Calculated properties

## baddeleyite (zirconium dioxide), Si dopant on a Zr site next to a F dopant on an O site (SiZr–FO), charge 0, spin 1/2, on the O site with 4 Zr at a mean 2.21 Å, about C1 symmetry, nucleus: O with 1 Si at 1.66 Å and 2 Zr at 2.13 to 2.22 Å, 1.66 Å from the atom with the most spin
r2SCAN on HSE06 geometries results
remark: this charge is never the stable one
quadrupole coupling eQVzz/h of ¹⁷O: -3.05 MHz
net spin on the atom (in its Voronoi cell): 0.051 electrons

## monoclinic HfO2 (P21/c), Ba on Hf's site next to W on Hf's site, charge +1, spin 1/2, about C1 symmetry, nucleus: O with 1 O at 2.03 Å and 4 Hf at 2.15 to 2.79 Å, with the most spin
r2SCAN on HSE06 geometries results
remark: a lower, rearranged state exists
quadrupole coupling eQVzz/h of ¹⁷O: -7.01 MHz
net spin on the atom (in its Voronoi cell): 0.523 electrons

## β-Ga2O3 (C2/m), Ca on Ga's site next to a vacancy of O, charge 0, spin 1/2, on the O site with 3 Ga at a mean 1.91 Å and the Ga site with 6 O at a mean 2.00 Å, about C1 symmetry, nucleus: O with 3 Ga at 1.83 to 1.95 Å, 1.83 Å from the atom with the most spin
r2SCAN on HSE06 geometries results
remark: this charge is never the stable one
quadrupole coupling eQVzz/h of ¹⁷O: 6.55 MHz
net spin on the atom (in its Voronoi cell): 0.067 electrons

## theta-Al2O3 (C2/m), Ga on Al's site next to interstitial H, charge 0, spin 1/2, on the Al site with 4 O at a mean 1.77 Å, about C1 symmetry, nucleus: O with 3 Al at 1.77 to 1.88 Å, 2.22 Å from the atom with the most spin
r2SCAN on HSE06 geometries results
remark: this charge is never the stable one
quadrupole coupling eQVzz/h of ¹⁷O: 2.81 MHz
net spin on the atom (in its Voronoi cell): 0.039 electrons

## quartz (silicon dioxide) (P3₂21, no. 154), interstitial Cu atom next to a Ga dopant on a Si site (Cuᵢ–Ga_Si), charge -1, spin 1/2, about C1 symmetry, nucleus: O with 2 Si at 1.60 to 1.72 Å and 1 Cu at 2.29 Å, 2.29 Å from the atom with the most spin
r2SCAN on HSE06 geometries results
remark: this charge is never the stable one
quadrupole coupling eQVzz/h of ¹⁷O: -4.52 MHz
net spin on the atom (in its Voronoi cell): 0.148 electrons

## HfZrO4 (Pc), Sc on Hf's site next to Sr on Hf's site, polar orthorhombic phase, Hf and Zr in alternate (001) planes, charge 0, spin 1/2, about C1 symmetry, nucleus: O with 1 O at 2.08 Å, 1 Hf at 2.10 Å, 1 Zr at 2.12 Å and 1 Sr at 2.32 Å, with the most spin
r2SCAN on HSE06 geometries results
remark: a lower, rearranged state exists
quadrupole coupling eQVzz/h of ¹⁷O: -9.07 MHz
net spin on the atom (in its Voronoi cell): 0.569 electrons

## zircon-type hafnium orthosilicate, La dopant on a Hf site next to a La dopant on a Hf site (LaHf–LaHf), charge 0, spin 1, about C1 symmetry, nucleus: O with 1 Si at 1.65 Å and 1 Hf at 2.09 Å, with the most spin
r2SCAN on HSE06 geometries results
remark: the defect's images may have set the spin's place
quadrupole coupling eQVzz/h of ¹⁷O: -7.82 MHz
net spin on the atom (in its Voronoi cell): 0.498 electrons

## argutite (germania), Pd dopant on a Ge site (PdGe), charge -1, spin 1/2, about C2h symmetry, nucleus: O with 2 Ge at 1.84 to 1.86 Å and 1 Pd at 1.99 Å, 1.99 Å from the atom with the most spin, mean of 2 alike
r2SCAN on HSE06 geometries results
quadrupole coupling eQVzz/h of ¹⁷O: 8.66 MHz
net spin on the atom (in its Voronoi cell): 0.027 electrons